DFT results

## Nb4SiC3 (P63/mmc)
linear response in r2SCAN results
electron-phonon coupling λ in r2SCAN: 0.83

## Pd8Pb (I4/mmm)
linear response in r2SCAN results
electron-phonon coupling λ in r2SCAN: 0.26

## Hf2TiNbGa2 (P-4m2)
linear response in r2SCAN results
electron-phonon coupling λ in r2SCAN: 0.54

## Ti4GeN3 (P6_3/mmc)
linear response in r2SCAN results
electron-phonon coupling λ in r2SCAN: 0.55